According to hybrid DFT (HSE06), Nb5Mo3 [P4/mmm] has a density of states within about 0.4 eV of the Fermi level of 0.756 states/eV per atom.